Calculations on an O atom (bonded to 1 In, 1 Ga and 2 Zn; 2.79 Å from the defect) at an O vacancy holding one H (charge +1; as H on metal; the missing O was bonded to 1 In and 2 Ga; nearest metals Ga at 1.9 Å, Ga at 2.1 Å, In at 2.3 Å, Zn at 2.8 Å and Zn at 3.1 Å) in am-InGaZnO4 with r²SCAN (remark: not checked against measurements; a learned potential made the glass; includes a lasting rearrangement of the glass; without the cell's charged background, about 0.2 eV higher per unit of positive charge; with the core hole its sign may differ) yield an initial-state chemical shift of the O 1s binding energy from its mean in the defect-free film of 0.25 eV and an O 1s binding energy shift in the initial-state approximation, relative to the same atom without the defect of -0.13 eV.